{"compound": "CsBeBrCl2", "space_group": "Cc", "system": "+2.4% uniaxial strain along [100], other dimensions held", "method": "r2SCAN", "calculated min. direct gap [eV]": 5.828}
{"compound": "Ni2W", "space_group": "No. 71", "system": "at the lattice parameters of WPt2", "method": "EAM (force field)", "remark": "without LO-TO splitting", "highest optical phonon frequency at Γ [cm-1]": 138}